First-principles data

compound	system	theory	remark	length of the new Al-O bond in the product [Å]
dried amorphous SiO2, with strained, exposed Si and 1.4 free OH per nm²	reaction O-H* + AlMe3 → O-AlMe2* + CH4 (first ligand exchange), 1.45 nm² slab cell	r²SCAN+rVV10	one patch of a glass that a learned potential made	1.74
hydroxylated α-Al2O3 (0001) with a bridging OH density of 15.3 nm⁻²	reaction O-H* + AlH3(NMe3) → O-AlH2(NMe3)* + H2 (first ligand exchange), periodic cell with a 1.37 nm² cross section	r²SCAN+rVV10	-	1.73